[PBEsol] Si: silicon with 3 B added and 4 Si removed, in charge state −1, structure d7fa20: energy relative to the initial configuration = -0.84 eV
[PBEsol] SiC: 4H-SiC with 1 B, 2 C and 1 N added, and 1 Si removed, in charge state +1, structure 069fa0: energy relative to the initial configuration = -3.49 eV
[r2SCAN] MoS2: monolayer MoS2 with 3 Mo removed, structure 97f025: energy relative to the initial configuration = -0.67 eV
[PBEsol] HfO2: monoclinic HfO2 with 2 N and 1 Si added, and 1 Hf and 1 O removed, structure c76110: energy relative to the initial configuration = -0.30 eV
[PBEsol] Ge: the Ge(001) surface with 1 O, 2 P and 2 H added, structure 62f23c: energy relative to the initial configuration = -2.52 eV
[r2SCAN] ZrO2: monoclinic ZrO2 with 1 C and 2 Y added, and 2 Zr removed, structure 1b822a: energy relative to the initial configuration = -0.66 eV
[PBEsol] GaN: GaN with 1 Al and 2 H added, and 1 Ga removed, in charge state +2, structure c8a7fa: energy relative to the initial configuration = -0.23 eV
[PBEsol] MoSe2: monolayer MoSe2 with 1 C, 1 O and 1 H added, and 1 Se removed, structure c4d7f2: energy relative to the initial configuration = 1.49 eV
[PBEsol] Al2O3: α-Al2O3 with 1 Mg and 2 H added, and 1 Al removed, in charge state +1, structure 8af07a: energy relative to the initial configuration = -0.67 eV
[r2SCAN] Ru: the Ru(0001) surface with 1 C and 1 O added, structure 5900eb: energy relative to the initial configuration = -1.33 eV